With PBE+D3, we obtain for RbCuTe [P4/nmm, tetragonal] (+1% biaxial strain in the (001) plane) an energy difference ΔE with respect to the unstrained lattice of 0.738 meV/atom and a ⟨σ∥⟩ (tension positive) of 0.409 GPa.
Calculations on GaAs (+2% biaxial strain in the (001) plane, other dimensions held) with GFN1-xTB (tight binding) yield an energy difference ΔE with respect to the unstrained lattice of 7.218 meV/atom and a ⟨σ∥⟩ (tension positive) of 2.288 GPa.
Calculations on TiAsCl [P3m1] (+3% biaxial strain in the (0001) plane, other dimensions held) with r²SCAN+rVV10 yield an energy difference ΔE with respect to the unstrained lattice of 13.91 meV/atom and a ⟨σ∥⟩ (tension positive) of 3.398 GPa.
Calculations on wurtzite MgTe (-2.4% biaxial strain in the (0001) plane) with PBEsol yield an energy difference ΔE with respect to the unstrained lattice of 7.318 meV/atom and a ⟨σ∥⟩ (tension positive) of -1.479 GPa.
With GFN1-xTB (tight binding), we obtain for InGa3N3Sb [P3m1, trigonal] (-0.8% biaxial strain in the (0001) plane) an energy difference ΔE with respect to the unstrained lattice of 1.069 meV/atom and a ⟨σ∥⟩ (tension positive) of -1.625 GPa.
With Stillinger-Weber (force field), we obtain for Zn3SSeTe [P3m1, trigonal] (-0.5% biaxial strain in the (0001) plane) an energy difference ΔE with respect to the unstrained lattice of 0.727 meV/atom and a ⟨σ∥⟩ (tension positive) of -0.976 GPa.
Calculations on In3Ga3AlSb7 [R3m] (-2% uniaxial strain along [0001]) with CHGNet 0.3.0 (machine-learned potential) yield an energy difference ΔE with respect to the unstrained lattice of 0.700 meV/atom and a σ_uniaxial (tensile > 0) of -0.332 GPa.
With r²SCAN, we obtain for Nb4AlN5 [C2/m, monoclinic] (-1% biaxial strain in the (100) plane) (remark: doubtful) an energy difference ΔE with respect to the unstrained lattice of 1.460 meV/atom.
With PBEsol, we obtain for Y3Si6N11 [P4bm, tetragonal] (+1% biaxial strain in the (001) plane, other dimensions held) an energy difference ΔE with respect to the unstrained lattice of 2.687 meV/atom and a ⟨σ∥⟩ (tension positive) of 3.761 GPa.
With CHGNet 0.3.0 (machine-learned potential), we obtain for Al6P5As [P3m1, trigonal] (-1% biaxial strain in the (0001) plane) an energy difference ΔE with respect to the unstrained lattice of 0.959 meV/atom and a ⟨σ∥⟩ (tension positive) of -0.662 GPa.
With SevenNet-l3i5 (machine-learned potential), we obtain for Ti4PtSi3 [Pm, monoclinic] (+1.5% uniaxial strain along [001]) an energy difference ΔE with respect to the unstrained lattice of 0.857 meV/atom and a σ_uniaxial (tensile > 0) of 1.170 GPa.
Calculations on Ca4SnPbO8 [P2/m] (-3% biaxial strain in the (100) plane, other dimensions held) with r²SCAN yield an energy difference ΔE with respect to the unstrained lattice of 25.23 meV/atom and a ⟨σ∥⟩ (tension positive) of -10.20 GPa.
With MACE-MPA-0 (machine-learned potential), we obtain for W3AlC2 [P6_3/mmc, hexagonal] (+2.25% biaxial strain in the (0001) plane, other dimensions held) an energy difference ΔE with respect to the unstrained lattice of 20.06 meV/atom and a ⟨σ∥⟩ (tension positive) of 10.89 GPa.
With PET-MAD-S 1.6+D3(BJ) (machine-learned potential), we obtain for Mo4SSe7 [P3m1] (-2% biaxial strain in the (0001) plane) an energy difference ΔE with respect to the unstrained lattice of 10.17 meV/atom and a ⟨σ∥⟩ (tension positive) of -4.214 GPa.
With PBEsol, we obtain for ordered Sc0.5In0.5N [Pmm2, orthorhombic] (+0.75% biaxial strain in the (001) plane) an energy difference ΔE with respect to the unstrained lattice of 1.559 meV/atom and a ⟨σ∥⟩ (tension positive) of 2.998 GPa.
With PET-MAD-S 1.6+D3(BJ) (machine-learned potential), we obtain for K2AgAlCl6 [Fm-3m, cubic] (+1.6% biaxial strain in the (001) plane, other dimensions held) an energy difference ΔE with respect to the unstrained lattice of 3.034 meV/atom and a ⟨σ∥⟩ (tension positive) of 1.155 GPa.
Calculations on ordered Ge0.5Si0.5O2 [P2, monoclinic] (-1.5% uniaxial strain along [001], other dimensions held) with PET-OMAD-S (machine-learned potential) yield an energy difference ΔE with respect to the unstrained lattice of 0.548 meV/atom and a σ_uniaxial (tensile > 0) of -0.924 GPa.
Calculations on AlCu [P2_1/m, monoclinic] (+2% biaxial strain in the (010) plane) with PBEsol (remark: doubtful) yield an energy difference ΔE with respect to the unstrained lattice of 5.700 meV/atom.
Calculations on Ga2AlAs2Sb [Cm, monoclinic] (+0.75% shear strain between [001] and [010]) with LDA yield an energy difference ΔE with respect to the unstrained lattice of 0.159 meV/atom and a shear stress component of 0.276 GPa.
With PBEsol, we obtain for ordered In0.5Ga0.5P [P3m1, trigonal] (+1% uniaxial strain along [11-20]) an energy difference ΔE with respect to the unstrained lattice of 0.717 meV/atom and a σ_uniaxial (tensile > 0) of 1.022 GPa.
With PET-OMat-S (machine-learned potential), we obtain for MnFePtNi [Pmmm, orthorhombic] (+2.4% biaxial strain in the (001) plane, other dimensions held) an energy difference ΔE with respect to the unstrained lattice of 8.192 meV/atom and a ⟨σ∥⟩ (tension positive) of -2.210 GPa.
Calculations on NaInO2 [R-3m] (+2.4% biaxial strain in the (0001) plane, other dimensions held) with PBE yield an energy difference ΔE with respect to the unstrained lattice of 11.66 meV/atom and a ⟨σ∥⟩ (tension positive) of 5.965 GPa.
Calculations on ordered Mg0.5Zn0.5O [Pmn2_1, orthorhombic] (+3% uniaxial strain along [001], other dimensions held) with PBE yield an energy difference ΔE with respect to the unstrained lattice of 5.889 meV/atom and a σ_uniaxial (tensile > 0) of 5.372 GPa.
Calculations on FeMnNi [Fmm2] (+2% uniaxial strain along [100]) with MEAM (force field) yield an energy difference ΔE with respect to the unstrained lattice of 1.283 meV/atom and a σ_uniaxial (tensile > 0) of 1.812 GPa.
With MACE-MPA-0 (machine-learned potential), we obtain for Cr3FeSi4 [R3, rhombohedral] (+1.2% biaxial strain in the (0001) plane) an energy difference ΔE with respect to the unstrained lattice of 3.867 meV/atom and a ⟨σ∥⟩ (tension positive) of 4.176 GPa.
With RPBE+D3, we obtain for GaAlNP [Pmc2_1, orthorhombic] (+0.75% biaxial strain in the (001) plane) an energy difference ΔE with respect to the unstrained lattice of 1.333 meV/atom and a ⟨σ∥⟩ (tension positive) of 1.842 GPa.
Calculations on PbFCl-type BaFI (-2.25% uniaxial strain along [110], other dimensions held) with PBE yield an energy difference ΔE with respect to the unstrained lattice of 2.763 meV/atom and a σ_uniaxial (tensile > 0) of -1.339 GPa.
With PET-OMat-S (machine-learned potential), we obtain for Ti3Ag [Pm-3m, cubic] (-1% biaxial strain in the (001) plane) an energy difference ΔE with respect to the unstrained lattice of 1.065 meV/atom and a ⟨σ∥⟩ (tension positive) of -1.060 GPa.
With r²SCAN, we obtain for Ga3AlSb2As2 [Pmm2] (+2% biaxial strain in the (100) plane) an energy difference ΔE with respect to the unstrained lattice of 8.284 meV/atom and a ⟨σ∥⟩ (tension positive) of 2.587 GPa.
With PBEsol, we obtain for ordered Cd0.5Zn0.5O [Cm, monoclinic] (+2% biaxial strain in the (001) plane, other dimensions held) an energy difference ΔE with respect to the unstrained lattice of 7.792 meV/atom and a ⟨σ∥⟩ (tension positive) of 4.577 GPa.
Calculations on TiNbO4 [Pmma] (-2.25% uniaxial strain along [010], other dimensions held) with r²SCAN yield an energy difference ΔE with respect to the unstrained lattice of 5.068 meV/atom and a σ_uniaxial (tensile > 0) of -3.742 GPa.
With rev-vdW-DF2, we obtain for BaPbO2 [Pma2] (+3% uniaxial strain along [100]) an energy difference ΔE with respect to the unstrained lattice of 4.458 meV/atom and a σ_uniaxial (tensile > 0) of 2.449 GPa.